Computed values

| crystal | symmetry | system | functional | result |
|---|---|---|---|---|
| Ta₂Cu₂Si₂AsP | P4mm, no. 99 | - | HSE06 | elastic constant C33 209.8 GPa; elastic constant C44 40.96 GPa; Poisson's ratio (Hill average) 0.316; longitudinal speed of sound in a polycrystal 5.180 km/s; transverse speed of sound in a polycrystal 2.687 km/s; elastic Debye temperature 367.0 K |
| W₈Al₃C | P422, no. 89 | - | PBEsol | bulk modulus 261 GPa |
| Li₂Tl₂STe₂Se | C2, no. 5 | - | HSE06 | theoretical band gap 1.52 eV |
| YTa₂Ga₄ | I4/mmm, no. 139 | - | PBEsol | resistivity from phonons at 300 K (in the basal plane) 37.23 μΩ cm; resistivity from phonons at 300 K (along c) 21.93 μΩ cm; electron-phonon coupling constant λ 0.361; electrons' mean free path at 300 K 6.437 nm |
| Hg₃Zn₄Te₇ | I-4m2, no. 119 | - | PBEsol | elastic constant C33 61.69 GPa; elastic constant C44 25.84 GPa; Poisson's ratio (Hill average) 0.321; longitudinal speed of sound in a polycrystal 3.241 km/s; transverse speed of sound in a polycrystal 1.664 km/s; elastic Debye temperature 177.4 K |
| CuHg2GaTe3S | Cm | +1.2% biaxial strain in the (001) plane | PBEsol | lowest optical phonon at the zone centre (negative if imaginary) 34.44 cm⁻¹ |
| ZrS | P-62m, no. 189 | - | HSE06 | lowest optical phonon at the zone centre (negative if imaginary) 99.80 cm⁻¹ |
| BaSrSbF | P4/nmm, no. 129 | at the lattice parameters of BaSrBiF | HSE06 | theoretical smallest direct gap 1.569 eV |
| Ba4SiGe3O12 | P1 | - | PBEsol | mean electronic relative permittivity 3.274; long-wavelength refractive index (mean over directions) 1.809 |
| Hf₂S | P6₃/mmc, no. 194 | under biaxial strain of +2.4% in the (10-10) plane, other dimensions fixed | HSE06 | energy relative to the unstrained cell 23.28 meV/atom; mean in-plane stress, positive in tension 7.564 GPa |
| ordered Hf₀.₅Ti₀.₅Al | P4/mmm, no. 123 | +1.5% [001]/[110] shear strain | r²SCAN+SOC | density of states within about 0.2 eV of the Fermi level 0.724 states/eV per atom; mean Fermi velocity 4.476 10⁵ m/s; energy relative to the unstrained cell 1.426 meV/atom; shear stress 1.751 GPa |
| SnGe5Pb2 | Cmm2 | - | LDA | lowest optical phonon at the zone centre (negative if imaginary) 35.33 cm⁻¹ |
| Mn3CrAl2B4 | Cm | - | LDA | theoretical band gap 0.00 eV |
| VGa | Cmcm, no. 63 | +0.75% biaxial strain parallel to (001) | r²SCAN+SOC | volume 14.0 Å³/atom |
| InGa₂AlP₄ | C2/m, no. 12 | at the lattice parameters of InGa₂AlAs₄ | HSE06 | theoretical band gap 0.00 eV |
| Ba₂InTaO₆ | Fm-3m, no. 225 | - | MACE-MPA-0+D3(BJ) (machine-learned potential) | formation energy -2.91 eV/atom |